First-principles data

compound, system, functional, remark, result
amorphous Ga-Zn oxide (Ga:Zn = 1:5), "O atom (bonded to 1 Ga and 3 Zn; 2.79 Å from the defect) at an O vacancy (charge 0; the missing O was bonded to 4 Zn; nearest metals Zn at 1.5 Å, Zn at 1.7 Å, Zn at 2.4 Å, Zn at 2.9 Å and Zn at 3.0 Å)", LAK on r2SCAN geometries, such values missed their lab check; a learned potential made the glass; includes a lasting rearrangement of the glass, electric quadrupole coupling constant C_Q of the O-17 nucleus -1.47 MHz
amorphous In-Zn oxide (In:Zn = 1:3), "O atom (bonded to 2 In and 2 Zn; 3.37 Å from the defect) at an O vacancy (charge +2; the missing O was bonded to 1 In and 3 Zn; nearest metals Zn at 2.1 Å, Zn at 2.1 Å, In at 2.5 Å, Zn at 2.8 Å and In at 3.3 Å)", HSE06 on r2SCAN geometries, such values missed their lab check; a learned potential made the glass, electric quadrupole coupling constant C_Q of the O-17 nucleus 3.92 MHz
amorphous In-Ga-Zn-O (In:Ga:Zn = 1:4:1), "O atom (bonded to 1 In, 1 Ga and 1 Zn; 2.55 Å from the defect) at an O vacancy (charge 0; the missing O was bonded to 1 In, 1 Ga and 1 Zn; nearest metals Ga at 1.5 Å, In at 1.8 Å, Zn at 2.5 Å, Ga at 3.3 Å and Ga at 3.5 Å)", LAK on r2SCAN geometries, such values missed their lab check; a learned potential made the glass, electric quadrupole coupling constant C_Q of the O-17 nucleus 4.44 MHz
amorphous In-Ga-Zn-O (In:Ga:Zn = 2:3:1), "O atom (bonded to 1 In, 1 Ga and 1 Zn; 2.89 Å from the defect) at an O vacancy holding two H (charge 0; as two H on metals; the missing O was bonded to 1 In and 2 Ga; nearest metals In at 1.9 Å, Ga at 2.0 Å, Ga at 2.5 Å, Ga at 3.2 Å and Ga at 3.6 Å)", DFT (r2SCAN), such values missed their lab check; a learned potential made the glass; includes a lasting rearrangement of the glass, electric quadrupole coupling constant C_Q of the O-17 nucleus 5.22 MHz; asymmetry parameter η of the electric field gradient tensor 0.50
amorphous indium-zinc oxide (1:2 In:Zn), "O atom (bonded to 1 In and 3 Zn; 4.00 Å from the defect) at an O vacancy holding two H (charge 0; as two H on metals; the missing O was bonded to 1 In and 3 Zn; nearest metals Zn at 1.9 Å, Zn at 2.0 Å, In at 2.1 Å, Zn at 2.7 Å and Zn at 2.9 Å)", DFT (r2SCAN), such values missed their lab check; a learned potential made the glass, electric quadrupole coupling constant C_Q of the O-17 nucleus -4.30 MHz; asymmetry parameter η of the electric field gradient tensor 0.33
amorphous gallium-zinc oxide (5:1 Ga:Zn), "O atom (bonded to 2 Ga and 2 Zn; 3.95 Å from the defect) at an O vacancy with one H 2.9 Å away (charge -1; as H on metal; the missing O was bonded to 3 Ga; the metals nearest to the vacant site are Ga at 1.5 Å, Ga at 1.6 Å, Ga at 2.1 Å, Ga at 3.1 Å and Ga at 3.5 Å)", HSE06 on r2SCAN geometries, such values missed their lab check; a learned potential made the glass; metals trap two of the electrons, electric quadrupole coupling constant C_Q of the O-17 nucleus -3.59 MHz
amorphous indium-gallium oxide (1:5 In:Ga), "O atom (bonded to 1 In and 1 Ga at 1.79 to 2.06 Å), pristine structure from quench run 4", HSE06 on r2SCAN geometries, such values missed their lab check; a learned potential made the glass, electric quadrupole coupling constant C_Q of the O-17 nucleus 5.79 MHz
amorphous gallium-zinc oxide (1:2 Ga:Zn), "O atom (bonded to 2 Ga and 2 Zn; 3.64 Å from the defect) at an O vacancy (charge 0; the missing O was bonded to 1 Ga and 3 Zn; nearest metals Ga at 1.4 Å, Zn at 1.6 Å, Zn at 2.2 Å, Zn at 2.3 Å and Zn at 3.2 Å)", LAK on r2SCAN geometries, such values missed their lab check; a learned potential made the glass, electric quadrupole coupling constant C_Q of the O-17 nucleus 1.63 MHz